Calculated properties

Cu solute at the fcc Al Σ3 (112)[1$\bar{1}$0] STGB, 1.28 solute atoms per nm² / r²SCAN (remark: this method missed its lab check) / minimum segregation energy over all sites, relative to the most stable bulk Al site (negative if bound): -0.24 eV